First-principles data

Calculations on neutral O$_{i}$ in triclinic NiCO$_{5}$ (No. 1) (35-atom supercell, elemental reference states) with HSE (remark: doubtful: it includes the strain energy of another functional's geometry) yield a defect formation energy of 1.85 eV.
With r²SCAN+rVV10, we obtain for Zn$_{In}$ (next to 1 P and 3 S) in monoclinic In$_{5}$P$_{3}$S$_{3}$ (No. 6) (1/15 substitution) a net spin magnetic moment per cell of 1 Bohr magnetons and a largest atomic spin magnetic moment of 0.410 Bohr magnetons.
With HSE, we obtain for the (110) surface of Nb3Ru (Cmcm) (10.4 Å film) a density of states within about 0.2 eV of the Fermi energy of 0.511 states/eV per atom.
With rev-vdW-DF2, we obtain for neutral Va$_{Sn}$ in rhombohedral MgScPd$_{4}$Sn$_{2}$ (No. 166) (32-atom supercell, elemental reference states) (remark: doubtful: it includes the strain energy of another functional's geometry) a defect formation energy of 1.96 eV.